DFT results

| compound | symmetry | system | theory | remark | result |
|---|---|---|---|---|---|
| Nb₂LaAgO₇ | #119 | - | B3LYP | - | calculated minimum direct band gap 2.730 eV |
| TiAl₂SrO₆ | #123 | - | DFT-r2SCAN | - | volume per atom 9.8 Å³/atom |
| AuLiSe | #194 | - | BLYP | - | volume per atom 22.8 Å³/atom |
| PdPt₃Si₄ | #26 | - | LAK | - | calculated bandgap energy 0.00 eV |
| Al₂Nb₃Ti₃C₄ | #156 | - | revPBE | - | DOS near E_F (about ±0.4 eV) 0.358 states/eV per atom |
| FeZnTe2 | R3m | - | DFT-PBE | not the ground state | DOS at the Fermi level 1.702 states/eV per atom; average band velocity magnitude at E_F 1.234 10⁵ m/s; spin polarization ratio near the Fermi energy -82.86 %; maximum local spin moment 3.094 Bohr magnetons |
| HfTi3Si4 | Pmn21 | -0.5% biaxial strain in the (001) plane | DFT (LDA) | - | volume per atom 14.6 Å³/atom |
| SnHg₂NiLi₄ | #160 | - | DFT-r2SCAN | - | calculated bandgap energy 0.00 eV |
| MnTiSr₂O₆ | #123 | (001) biaxial strain, ε = +1.6% | SCAN | not the ground state | net magnetic moment μ 0.30 μB per atom |
| Co₄YSrC₄ | #22 | (001) biaxial strain, ε = -1% | DFT-PBEsol | - | DOS near E_F (about ±0.2 eV) 0.687 states/eV per atom; energy relative to the unstrained structure 2.126 meV atom⁻¹; mean biaxial stress (tension positive) -2.955 GPa |
| LiKO | #139 | - | DFT-PBE | - | calculated bandgap energy 1.57 eV |
| Cr₃KO₈ | #12 | uniaxial strain ∥ [001]: +2% | DFT-HSE06 | - | net magnetic moment μ 0.25 μB per atom |